compound, symmetry, system, functional, remark, result, experiment
Y5Bi4Se, I4/m, -, r²SCAN, -, average volume per atom 30.1 Å^3/atom, -
(10-10)-oriented SrPt3Si2 surface, P6_3/mmc, 10.9 Å thick layer, SCAN+rVV10, -, DOS within ~0.2 eV of E_F 0.502 states/eV per atom, -
delafossite PdCoO2, R-3m, "Rh substituting for Pd, 1 in 7", PBEsol, -, DOS within ~0.4 eV of E_F 0.400 states/eV per atom, -
(11-20)-oriented copper aluminium diselenide surface, R3m, 9.9 Å thick layer, HSEsol, -, calculated energy gap 1.24 eV, bulk CuAlSe2 (I-42d): band gap 2.67 eV (direct)
Fe2GeSi, P4/mmm, -, HSE06, -, DOS within ~0.2 eV of E_F 0.092 states/eV per atom, -
CsMgAgSe2, C2/m, -, HSE06, -, calculated largest gap near E_F 3.087 eV; calculated HOMO-LUMO energy gap ΔE_HL 3.087 eV, -
BiIn2SbTe6, -, "neutral V(Te) center (site 1 of 6) in a sheet, 20-site supercell", HSE03, -, calculated largest gap near E_F 0.991 eV; calculated HOMO-LUMO energy gap ΔE_HL 0.991 eV, -
Mn2Co3Ni3, P4mm, -, PET-OMat-S (machine-learned potential), -, C44 128.6 GPa; Poisson's ratio (Hill) 0.198, -
ordered HgSe0.4Te0.6, I-4m2, -, Stillinger-Weber (force field), -, C44 19.25 GPa; Poisson's ratio (Hill) 0.345; v_L (polycrystal) 2.857 km/s; polycrystalline transverse sound velocity 1.389 km/s; Debye temperature from elastic constants 147.3 K, -
ordered Ge0.75Si0.25, P3, -, HSE06, -, calculated largest gap near E_F 0.872 eV; calculated HOMO-LUMO energy gap ΔE_HL 0.872 eV, -
BaCaZnSe3, Cmcm, "La substituting for Ba, 1 in 6", r²SCAN, -, a-axis lattice constant 4.260 Å; b 13.90 Å; c 10.99 Å; average bond length at the dopant site (6 nearest neighbors) 3.178 Å; relative change in mean atomic volume -1.739 %, -
SrAg2Zn, R-3m, -, HSE06, -, calculated energy gap 0.00 eV, -
(010)-oriented W4Ni3 surface, Cm, 6.6 Å thick layer, WC, doubtful: the cell's symmetry or starting geometry may have kept it from a lower structure, DOS within ~0.2 eV of E_F 1.170 states/eV per atom, -
TiCoSn, Pnma, "(010) surface, 8.1 Å film", HISS, -, DOS within ~0.2 eV of E_F 0.575 states/eV per atom, -
BaCu2InS4, I-42m, -, BEEF-vdW, -, DOS within ~0.4 eV of E_F 0.347 states/eV per atom, -
Au2AgInSb, P3m1, "neutral Ag(Sb) center, 30-atom supercell, referenced to the pure elements", HSE06, doubtful: it includes the strain energy of another functional's geometry, E_form 0.13 eV, -
(110)-oriented Mg3RhCu2 surface, P4/mmm, 8.9 Å thick layer, HISS, doubtful, DOS within ~0.2 eV of E_F 0.501 states/eV per atom, -
Ag8Cu, -, "(100) film, about 9 Å thick ({731} on the underlying cubic axes), with Au for the outermost Ag", BEEF-vdW, doubtful, DOS within ~0.2 eV of E_F 0.262 states/eV per atom, -
Hf6ZrTiN2, Fm-3m, -, HISS, -, polycrystalline transverse sound velocity 2.885 km/s; Debye temperature from elastic constants 363.5 K, -
GdNiBi, F-43m, "neutral Ni(i) center, 24-atom supercell, referenced to the pure elements", MACE-MPA-0 (machine-learned potential), -, E_form 1.51 eV, -
(010)-oriented CsZnInP2 surface, C2/m, 4.2 Å thick layer, BEEF-vdW, doubtful: it includes the strain energy of another functional's geometry, surface energy per unit area 0.38 J/m^2, -
(110)-oriented Cu2HgGeSe2Te2 surface, Fmm2, 14.9 Å thick layer, HSE06, -, IP 4.92 eV, -
Ca2HfPt7P3, F222, "Pd(Pt) center (site 2 of 4), 1-in-14 replacement", HSE06, -, DOS within ~0.4 eV of E_F 0.258 states/eV per atom, -
weberite-type Ag2Te2O7, -, "Nb(Te) center (site 2 of 2), 1-in-8 replacement", PBEsol, -, DOS within ~0.4 eV of E_F 0.341 states/eV per atom, -
YCu2Sb2S2O4, I4/mmm, "neutral V(Cu) center, 44-atom supercell, referenced to the pure elements", r²SCAN+D3(BJ), -, E_form 1.04 eV, -
WB, -, "(100) film, about 10 Å thick, with V for the outermost W", PBEsol, -, mean NN distance 2.037 Å; vertical distance between the top and bottom atoms 7.787 Å; first-neighbor distance from a substitutional site to the film's host atoms 2.156 Å, -
La3Ga4Cl, I4/mcm, "Al(Ga) center, 1-in-16 replacement", AM05, doubtful: it includes the strain energy of another functional's geometry, substitution energy E_sub 0.47 eV, -
Y2PdGa7, P4mm, "neutral Ga(i) center, 30-site supercell", v2-sregTM, -, DOS within ~0.4 eV of E_F 0.353 states/eV per atom, -
FePd9Ag2, P4/mmm, "neutral Ag-on-Pd antisite (site 1 of 4), 24-atom cell", r²SCAN, -, DOS within ~0.4 eV of E_F 0.777 states/eV per atom; spin polarization around the Fermi energy -27.49 %; net spin magnetization integrated over the cell 10.84 μB; highest spin magnetic moment among all atomic sites 3.495 μB, -
(111)-oriented Y6Al2C surface, Fm-3m, 22.1 Å thick layer, HISS, -, work function φ 3.70 eV, -
Mg3Ga, Pmmn, "Hg(Ga) center, 1-in-8 replacement", r²SCAN, -, substitution energy E_sub -0.33 eV, -
Ni8Cu3, C2/m, -, r²SCAN, -, DOS within ~0.4 eV of E_F 1.077 states/eV per atom; spin polarization around the Fermi energy -68.15 %; highest spin magnetic moment among all atomic sites 0.773 μB, -